alpha-cristobalite SiO2 (101) surface carrying 4.9 × 10¹⁴ single silanols/cm², band of the Si-O stretch of O bonded to Hf and Si (one mode per cell) at the reacting site before the step O-Hf(C5H5)(OH)2* + H2O → O-Hf(OH)3* + CpH (earlier: HfCp(NMe2)3 binds at O-H and loses NMe2 as HNMe2, then H2O replaces the grafted group's NMe2 with OH, releasing HNMe2 (twice)), 1.6 nm² supercell by r2SCAN+rVV10 -> average interatomic distance in the bonds that stretch 1.599 Å, bond-projected interatomic force constant in Cartesian coordinates 28.2 eV/Å², fraction of the band's vibrational character from the assigned motion 56 %
β-Si3N4(0001) surface terminated with 6.0 OH and 6.0 NH per nm², band of the symmetric C-H stretch of CH3 bonded to N (6 modes per cell) at the reacting site after the step O-H* + Hf(NMe2)4 → O-Hf(NMe2)3* + HNMe2, 1.5 nm² supercell by rev-vdW-DF2 (remark: the product may have lower forms) -> average interatomic distance in the bonds that stretch 1.109 Å
clean Ru(0001) surface, band of the Si-C stretch of CH3 bonded to Si (one mode per cell) at the reacting site before the step SiMe3* → SiMe2* + Me* (earlier: SiMe3(NMe2) dissociates at its bond to NMe2), 1.0 nm² supercell by rev-vdW-DF2 -> average interatomic distance in the bonds that stretch 1.904 Å
clean Rh(111) surface, band of the antisymmetric Ti-Cl stretch of Cl bonded to Rh and Ti (one mode per cell) at the reacting site before the step TiCl3* → TiCl2* + Cl* (earlier: TiCl4 dissociates at its bond to Cl), 1.0 nm² supercell by DFT-PBEsol -> average interatomic distance in the bonds that stretch 2.299 Å
α-Al2O3(0001) (hydroxylated, bridging OH: 15.3 nm⁻²), band of the C-H stretch of CH bonded to two C and Ru (5 modes per cell) at the reacting site after the step O-H* + RuCp2 → O-Ru(C5H5)* + CpH, 1.4 nm² supercell by DFT-PBEsol (remark: the product may have lower forms) -> average interatomic distance in the bonds that stretch 1.093 Å
hydroxylated monoclinic HfO2(-111), with 2.3 terminal OH and 2.3 bridging OH per nm², band of the O-H stretch of hydrogen-bonded OH bonded to two Hf (one mode per cell) at the reacting site before the step O-H* + AlEt3 → O-AlEt2* + C2H6, 1.3 nm² cell by r2SCAN+rVV10 -> average interatomic distance in the bonds that stretch 0.997 Å, bond-projected interatomic force constant in Cartesian coordinates 34.0 eV/Å², hydrogen-bonding distance r(H···O) 1.73 Å
otherwise H-covered Si(001)-2×1, with its top layer of Ge, band of the symmetric Si-H stretch of SiH2 bonded to two Ge (one mode per cell) at the reacting site before the step SiH2* → Si* + H2(g) (bridging the two atoms of one dimer (Ge and Ge)), 2.4 nm² cell by DFT-PBEsol -> average interatomic distance in the bonds that stretch 1.499 Å
amorphous InGaZnO4 with a surface OH density of 6.9 nm⁻², band of the W-F stretch of F bonded to W (the higher in wavenumber of 2 such; one mode per cell) at the reacting site after the step O-H* + O-WF5* → (O)2WF4* + HF (earlier: WF6 binds at O-H and loses F as HF), 1.2 nm² supercell by r2SCAN+rVV10 (remark: one small patch, and a learned potential made the glass; the product may have lower forms) -> average interatomic distance in the bonds that stretch 1.853 Å, bond-projected interatomic force constant in Cartesian coordinates 27.1 eV/Å²
bare Cu(111), band of the C-H stretch of CH bonded to two C and Cu (4 modes per cell) at the reacting site after the step RuCp2 → Ru(C5H5)* + C5H5*, 0.9 nm² cell by rev-vdW-DF2 (remark: the product may have lower forms) -> average interatomic distance in the bonds that stretch 1.092 Å
H2S/zb-ZnS(110) (one molecule per top-layer Zn, 1/3 dissociated into SH and H), band of the S-H stretch of weakly hydrogen-bonded SH2 bonded to Zn (the 2nd highest in wavenumber of 4 such; one mode per cell), 1.2 nm² supercell by DFT-PBEsol -> average interatomic distance in the bonds that stretch 1.385 Å